## grain-boundary diffusion of N in the Σ9 (114)[1-10] symmetric tilt boundary of bcc Mo
DFT (r2SCAN) results
remark: this method missed its lab check
ΔE for moving the solute from its most stable bulk Mo site to the segregation site (negative = downhill): -2.25 eV

## diffusion of C along the Mo(110)–Ru(0001) coincidence boundary, matched at 15:16 surface cells, rotated by 24.7°, Ru strained by 3% and 0.9%
DFT (PBEsol) results
remark: the same calculation in r2SCAN missed its lab check; an idealized interface
ΔE for moving the solute from its most stable bulk Mo site to the segregation site (negative = downhill): -1.23 eV